| formula | space group | theory | reductive stability limit versus lithium metal [V] | specific capacity for lithium removal in the first oxidation step [mAh/g] | gravimetric lithium storage capacity in the initial reduction step [mAh/g] |
|---|---|---|---|---|---|
| ordered Cs$_{0.5}$Li$_{0.5}$Cl | P4/nmm, No. 129 | r2SCAN meta-GGA | 0.00 | 85 | 0 |
| wurtzite LiF | P63mc | r2SCAN meta-GGA | 0.00 | 1033 | 0 |